NaTi2SbO6 (space group R3, rhombohedral) was studied in r²SCAN, where its magnetic moment per atom equals 0.0 μ_B/atom.
Cu3Ga5 (space group I4/mcm, tetragonal) was studied in r²SCAN, where its magnetic moment per atom equals 0.0 μ_B/atom.
Within r2SCAN+rVV10, MnAgAs (space group P4/nmm) is found to have a magnetic moment per atom of 0.0 μ_B/atom.
Within r2SCAN+rVV10, ScNiAs (space group P-62m, hexagonal) is found to have a magnetic moment per atom of 0.0 μ_B/atom.
Within r²SCAN, Cu2HfTe3 (space group C2/m, monoclinic) is found to have a magnetic moment per atom of 0.0 μ_B/atom.
SrPb4Be16Ti4O29 (space group Cm, monoclinic) was studied in r²SCAN, where its magnetic moment per atom equals 0.0 μ_B/atom.
Within PBE, PtCdIn (space group I4/mmm, tetragonal) is found to have a magnetic moment per atom of 0.0 μ_B/atom.
Within r2SCAN+rVV10, KH2Cl3 (space group Pmmn, orthorhombic) is found to have a magnetic moment per atom of 0.0 μ_B/atom.
Within r2SCAN+D4, CuSiSe2Cl (space group Pmn21, orthorhombic) is found to have a magnetic moment per atom of 0.0 μ_B/atom.
Zr3Tl4 (space group P4/mbm, tetragonal) was studied in r²SCAN, where its magnetic moment per atom equals 0.0 μ_B/atom.
Within r2SCAN+D3, Sb2OF4 (space group Cm, monoclinic) is found to have a magnetic moment per atom of 0.0 μ_B/atom.
KBaI3 (space group Pnma, orthorhombic) was studied in r2SCAN+rVV10, where its magnetic moment per atom equals 0.0 μ_B/atom.
Within PBEsol, BiThTe (space group I4/mmm, tetragonal) is found to have a magnetic moment per atom of 0.0 μ_B/atom.
Within r2SCAN+rVV10, Th2AsO5F (space group P-1, triclinic) is found to have a magnetic moment per atom of 0.0 μ_B/atom.
Within r2SCAN+rVV10, NaScO2 (space group Cmme, orthorhombic) is found to have a magnetic moment per atom of 0.0 μ_B/atom.
Within vdW-DF-cx, LiSbPoO6 (space group P312, trigonal) is found to have a magnetic moment per atom of 0.0 μ_B/atom.